First-principles data

Within r2SCAN+rVV10, the reaction O-H* + Hf(MeCp)2Me2 → O-Hf(MeCp)Me2* + MeCpH (Hf(MeCp)2Me2 = dimethylbis(methylcyclopentadienyl)hafnium) at a full inhibitor layer of aniline (bound by aniline + OH* → C6H6N* + H2O; 4.2 per nm²), less one molecule per cell, on amorphous HfO2 with 6.7 OH per 100 Å² of surface (lateral cell area: 1.19 nm²) (remark: a surface atom is drawn up, over an unknown barrier; an unconfirmed saddle; one patch of a glass that a learned potential made) is found to have a Bader charge of the reacting O atom at the transition state of -1.27 e, a Bader charge of the reacting H atom at the transition state of 0.40 e, a Bader charge of the reacting Hf atom at the transition state of 2.29 e and a Bader charge of the reacting C atom at the transition state of -0.19 e.
The reaction O-H* + Ru(EtCp)2 → O-Ru(EtCp)* + EtCpH (Ru(EtCp)2 = bis(ethylcyclopentadienyl)ruthenium) at a full inhibitor layer of 1,3-diisopropylimidazol-2-ylidene (bound by IiPr + H* → C9H17N2*; 0.7 per nm²) on methylated a-SiO2 (SiOCH model) with 2.8 Si-CH3 and 1.4 OH per nm² (lateral cell area: 1.45 nm²) was studied in r2SCAN+rVV10 (remark: one patch of a glass that a learned potential made; the slab may have a lower form), where its Bader charge of the reacting O atom at the transition state equals -1.44 e, its Bader charge of the reacting H atom at the transition state equals 0.39 e, its Bader charge of the reacting Ru atom at the transition state equals 0.82 e and its Bader charge of the reacting C atom at the transition state equals -0.18 e.
The reaction O-H* + AlMe3 → O-AlMe2* + CH4 (AlMe3 = trimethylaluminium) at a full inhibitor layer of bis(dimethylamino)dimethylsilane (bound by SiMe2(NMe2)2 + H* → SiC4H12N* + C2H7N; 1.8 per nm²), less one molecule per cell, on amorphous Al2O3 with 7.2 OH per 100 Å² of surface (lateral cell area: 1.11 nm²) was studied in r2SCAN+rVV10 (remark: one patch of a glass that a learned potential made; the slab has a lower form), where its Bader charge of the reacting O atom at the transition state equals -1.59 e, its Bader charge of the reacting H atom at the transition state equals 0.44 e, its Bader charge of the reacting Al atom at the transition state equals 2.44 e and its Bader charge of the reacting C atom at the transition state equals -0.60 e.
The reaction [C6H15O3Si]* + Ru(tmm)(CO)3 → [C6H15O3Si]Ru(tmm)(CO)2* + CO (Ru(tmm)(CO)3 = tricarbonyl(trimethylenemethane)ruthenium) at a full inhibitor layer of trimethoxy(propyl)silane (bound by Si(nPr)(OMe)3 → SiC6H15O3* + ½ H2; 1.9 per nm²) on clean Ru(0001) (lateral cell area: 1.57 nm²) was studied in r2SCAN+rVV10 (remark: an unconfirmed saddle), where its Bader charge of the reacting O atom at the transition state equals -1.40 e, its Bader charge of the reacting Ru atom at the transition state equals 0.82 e and its Bader charge of the reacting C atom at the transition state equals 1.17 e.